First-principles data

HISS predicts that interstitial O near the interface of SiO2 on Si(111) (0.7 Å into the Si from interface 2, bonded to 2 Si at charge 0, bonded to 2 Si at charge -2) (remark: one site in one model; its rebonding leaves an atom further out short of a bond; the defect moves or rebonds away from this site; its depth differs with its charge; the same calculation in HSE06 missed its lab check) has a Hubbard U of the defect level, U_eff, with q = -1 as the middle charge state of -2.03 eV.
HSE predicts that interstitial B near the a-Al2O3/a-InGa3Zn2O8 interface (1.4 Å into the amorphous InGa3Zn2O8 from interface 2, bonded to 4 O at charge +3, bonded to 1 Ga + 2 O at charge +1) (remark: one site in one model; includes a wider rearrangement of the stack; the defect moves or rebonds away from this site; not converged with the cell's size; an unsure charge correction; its depth differs with its charge; this method missed its lab check) has a Hubbard U of the defect level, U_eff, with q = +2 as the middle charge state of -4.15 eV.
TASK predicts that interstitial C near the interface of SiO2 on 4H-SiC(1-100) (0.9 Å into the 4H-SiC from interface 1, bonded to 3 C at charge +2, bonded to 3 C + 1 Si at charge -2) (remark: one site in one model; includes a wider rearrangement of the stack; the defect moves or rebonds away from this site; the same calculation in HSE06 missed its lab check) has a Hubbard U of the defect level, U_eff, with q = +1 as the middle charge state of 1.35 eV, a Hubbard U of the defect level, U_eff, with q = 0 as the middle charge state of 1.13 eV and a Hubbard U of the defect level, U_eff, with q = -1 as the middle charge state of 0.43 eV.
HISS gives interstitial O near the a-HfO2/a-InGaZnO4 interface (0.8 Å into the amorphous InGaZnO4 from interface 2, bonded to 1 Hf + 1 In + 1 O at charge +1, bonded to 1 Ga + 2 Hf at charge -2) (remark: one site in one model; includes a wider rearrangement of the stack; the defect moves or rebonds away from this site; its depth differs with its charge; the same calculation in HSE06 missed its lab check) a Hubbard U of the defect level, U_eff, with q = 0 as the middle charge state of 2.13 eV.
TASK gives interstitial H near the interface of Al2SiO5 on GaN(0001) (3.3 Å into the amorphous Al2SiO5 from interface 2, the N face, (000-1), of GaN against Al2SiO5, bonded to 1 O at charge +1, bonded to 2 Al at charge -1) (remark: one site in one model; includes a wider rearrangement of the stack; not converged with the cell's size; the same calculation in HSE06 missed its lab check) a Hubbard U of the defect level, U_eff, with q = 0 as the middle charge state of -4.19 eV.
HSE predicts that interstitial H near SiO2 on Si-strained Si0.75Ge0.25(110) (depth 0.3 Å in Si0.75Ge0.25 (interface 1), 2-fold Si coordination for q = +1, 1-fold for q = -1) (remark: one site in one model; its rebonding leaves an atom further out short of a bond; this method missed its lab check) has a Hubbard U of the defect level, U_eff, with q = 0 as the middle charge state of -0.60 eV.
TASK gives a near-interface H_i at the GaN(0001)/pseudomorphic Al0.5Ga0.5N interface (depth 6.3 Å in Al0.5Ga0.5N from interface 1, GaN Ga-face (0001) contacting Al0.5Ga0.5N, coordination 1 Ga + 1 N (q = +1) and 2 Al + 1 Ga (q = -1)) (remark: one site in one model; the H stays a proton, with its electrons on the stack's own atoms; its depth differs with its charge; the same calculation in HSE06 missed its lab check) a Hubbard U of the defect level, U_eff, with q = 0 as the middle charge state of -2.26 eV.
TASK predicts that H_i near a-SiO2 on β-Ga2O3(-201) (1.6 Å inside a-SiO2 from interface 2, coordinated by 1 O (q = +1) or 1 Ga (q = -1)) (remark: one site in one model; the H stays a proton, with its electrons on the stack's own atoms; not converged with the cell's size; its depth differs with its charge; the same calculation in HSE06 missed its lab check) has a Hubbard U of the defect level, U_eff, with q = 0 as the middle charge state of -4.85 eV.
r²SCAN gives interstitial O near the interface of amorphous HfO2 on amorphous Al2O3 (3.2 Å into the amorphous HfO2 from interface 2, bonded to 1 Al + 1 Hf + 1 O at charge +2, bonded to 1 Al + 2 Hf at charge -2) (remark: one site in one model; its depth differs with its charge; the same calculation in HSE06 missed its lab check) a Hubbard U of the defect level, U_eff, with q = -1 as the middle charge state of -0.70 eV.
r²SCAN+rVV10 gives an O vacancy near the interface of amorphous Al2O3 on monolayer WSe2 (2.1 Å into the amorphous Al2O3 from interface 1, at a site bonded to 3 Al) (remark: one site in one model; not converged with the cell's size; a lower structure may be missing; the same calculation in HSE06 missed its lab check) a Hubbard U of the defect level, U_eff, with q = +1 as the middle charge state of -0.65 eV.
HISS predicts that interstitial oxygen in amorphous indium gallium zinc oxide (In:Ga:Zn = 3:1:1) (at the position where it settles into a peroxide moiety at charge 0, one O threefold coordinated by In at 2.26, 2.29 and 2.31 Å, the other twofold at 2.27 and 2.28 Å) (remark: a learned potential made the glass; not checked against measurements, and a related check on crystals missed; a single hole may be bound too weakly; one site in one model; includes a lasting rearrangement of the glass) has a defect correlation energy U_eff of -0.47 eV.
HISS gives O interstitial near the o-Hf0.5Zr0.5O2(100)/a-SiO2 interface (0.4 Å into the orthorhombic Hf0.5Zr0.5O2 from interface 1, bonded to 1 Hf + 2 O at charge +2, bonded to 1 Hf + 1 Si + 1 Zr at charge -2) (remark: one site in one model; the defect moves or rebonds away from this site; the same calculation in HSE06 missed its lab check) a Hubbard U of the defect level, U_eff, with q = -1 as the middle charge state of -0.96 eV.
TASK gives Ga replacing Si near the interface of an amorphous SiO2 layer on amorphous InGaZnO4 (at a depth of 1.3 Å in amorphous SiO2 from interface 1, 4-fold coordinated by O) (remark: one site in one model; involves a charge at which the stack's own anions bond to each other; the same calculation in HSE06 missed its lab check) a Hubbard U of the defect level, U_eff, with q = 0 as the middle charge state of 0.16 eV.
HSE predicts that an O vacancy near the interface of orthorhombic Hf0.5Zr0.5O2(100) on amorphous Al2O3 (0.7 Å into the amorphous Al2O3 from interface 1, at a site bonded to 2 Al + 1 Hf) (remark: one site in one model; a lower structure may be missing; this method missed its lab check) has a Hubbard U of the defect level, U_eff, with q = +1 as the middle charge state of 0.34 eV.
TASK predicts that the Ga_Si defect near the interface of Si3N4 with the polar faces of Al0.25Ga0.75N (4.0 Å into the a-Si3N4 layer from interface 1 with the (0001) metal face of Al0.25Ga0.75N, bonded to 4 N) (remark: one site in one model; its rebonding leaves an atom further out short of a bond; involves a charge at which the stack's own anions bond to each other; the same calculation in HSE06 missed its lab check) has a Hubbard U of the defect level, U_eff, with q = 0 as the middle charge state of 0.55 eV.
HSE predicts that N replacing O near the interface of an amorphous HfO2 layer on amorphous InGaZn4O7 (interface 2, depth 1.9 Å into a-InGaZn4O7, CN(Ga) = 1, CN(In) = 1, CN(Zn) = 2) (remark: one site in one model; includes a wider rearrangement of the stack; not converged with the cell's size; this method missed its lab check) has a Hubbard U of the defect level, U_eff, with q = +2 as the middle charge state of -1.72 eV, a Hubbard U of the defect level, U_eff, with q = +1 as the middle charge state of -0.41 eV and a Hubbard U of the defect level, U_eff, with q = 0 as the middle charge state of 0.41 eV.